{"formula": "monoclinic Br6 Fe2 V1", "sg": "#10", "xc": "r2SCAN+rVV10", "conduction band edge spin splitting [eV]": 1.35}